Computed values

Crystal; Symmetry; Case; Method; Remark; Calculated band gap [eV]
Ti-V-Ir compound TiV2Ir; F-43m; -; HSE06; -; 0.00
GaCd2AgSe3S; Cm; -; HSE06; -; 1.60
magnesium silver tin selenide (MgAg2SnSe4); I-42m; under biaxial strain of +0.5% in the (100) plane; HSE06; -; 1.04
Zn3BeS2Se2; Amm2; -; evGW0@PBEsol; -; 3.34
Cu-Sn compound Cu2Sn; P-3m1; -; PBEsol+D3; -; 0.00
lithium selenide (LiSe); Immm; -; PBEsol; -; 0.00
AuK2Br2Cl2; Cmmm; ε_biax = -1.5% in the (001) plane, all other strains zero; optB86b-vdW; -; 0.00
VZr3C2N2; R-3m; -; r2SCAN; "not the ground state; doubtful"; 0.00